Calculated properties

| Crystal | Space group | Case | Method | Remark | Result |
|---|---|---|---|---|---|
| MgY2Ag5 | I4/mmm, No. 139 | neutral Ag vacancy (next to 8 Ag, 2 Mg and 4 Y), 32-atom cell, from the pure elements | PBEsol | - | defect formation enthalpy ΔHf 1.02 eV |
| Cd5OS4 | I-4m2, No. 119 | (100) face, 4.1 Å film | r²SCAN | doubtful: the cells may differ in a second way, such as a distortion that only some of them made, so their differences needn't come from the stated change | conduction band minimum below the vacuum level 4.04 eV |